{"compound": "Ca3 Li2 P4 Zn2", "space_group": "C2/m", "method": "HSE06", "calculated min. direct gap [eV]": 1.79}